formula	space group	case	functional	remark	density of states within about 0.4 eV of the Fermi level [states/eV per atom]
Au2Bi2CeLaSb2	Pmm2	(1,1) superlattice	GGA-PBEsol	doubtful	1.216
Ti4CO2N	P4/mmm	2 + 2 superlattice	rMS-RPBEl	-	0.501
AgAuPdSe	Amm2	(1,1) superlattice	GGA-PBEsol	-	0.303
Hf2CdC	Cmcm	-	SOGGA	-	0.388
Al2NbPd4Ti	P-3m1	(2,2) superlattice	optB88-vdW	-	0.670
C3Nb2Ta2	R-3m	(2,2) superlattice	HSE	-	0.221
As4Ir3La2Ni	P-4m2	-	MS-PBEl	-	0.601
Ti2ON	P4/mmm	-	DFT-LDA	-	0.553
Y2Pt2NiPdIn2	P3m1	2 + 2 superlattice	GGA-PBEsol	-	0.570
IrNbSi	Pnma	-	TM	-	0.379
BaLi2Ga	R-3m	-	WC	-	0.703
GePtSiSnSr	P4mm	(1,1) superlattice	revTPSS	-	0.300